r²SCAN+rVV10 run on initially bare Rh(111), after adsorbing 12.1 Br per nm², 0.75 nm² cell (remark: a rebuilt layer, which a real surface needn't reach; r2SCAN+rVV10's magnetism here may be an artefact; this method missed its lab check on level shifts) finished: surface work function = 6.64 eV, ΔΦ relative to the unmodified surface = 1.40 eV
RPBE on rescaled r²SCAN geometries run on hafnium disilicide (HfSi2) (Cmcm), unsupported Ø 0.47 nm nanowire with [100] axial orientation, made, 4 atoms per unit cell, composition HfSi3 (remark: this method missed its lab check on elements' work functions) finished: WF = 4.23 eV
r²SCAN+rVV10 run on I adsorbed on clean Nb(110), coverage 13.0 nm⁻², 0.92 nm^2 surface supercell (remark: a rebuilt layer, which a real surface needn't reach; this method missed its lab check on level shifts) finished: surface work function = 4.92 eV, ΔΦ relative to the unmodified surface = 0.23 eV
PBEsol on rescaled r²SCAN geometries run on Ta2N (P-3m1), free-standing 1.24 nm thick (10-10) film, 14 atomic layers, both faces Ta-terminated and cut 0.89 Å above the next Ta layer (remark: this method missed its lab check on elements' work functions) finished: WF = 4.30 eV
RPBE//r²SCAN+rVV10 run on H adsorbed on clean ZrN(100), coverage 14.3 nm⁻², 0.84 nm^2 surface supercell (remark: a rebuilt layer, which a real surface needn't reach) finished: surface work function = 3.64 eV, ΔΦ relative to the unmodified surface = 1.51 eV
rev-vdW-DF2 run on surface-bound NO on the mixed Al/Ru-terminated (110) plane of RuAl, cell cross-section 1.01 nm^2 finished: work function at a coverage of 7.9 per nm² = 5.33 eV, average net Bader charge on each adsorbate at 7.9 nm^-2 = -0.33 e, work function at a coverage of 8.9 per nm² = 5.41 eV, average net Bader charge on each adsorbate at 8.9 nm^-2 = -0.37 e, work function at a coverage of 11.8 per nm² = 6.14 eV, average net Bader charge on each adsorbate at 11.8 nm^-2 = -0.55 e
DFT (r2SCAN) run on Al3Zr (I4/mmm), free-standing 1.08 nm thick (001) film, D023 structure, 7 atomic layers, both faces Al-terminated and cut 2.14 Å above the next Al/Zr layer (remark: this method missed its lab check on elements' work functions) finished: WF = 4.33 eV
RPBE//r²SCAN+rVV10 run on a rearranged form of bare C54-TiSi2(001), after adsorbing 11.5 F per nm², 1.57 nm² cell (remark: a rebuilt layer, which a real surface needn't reach) finished: surface work function = 4.83 eV, ΔΦ relative to the unmodified surface = 0.53 eV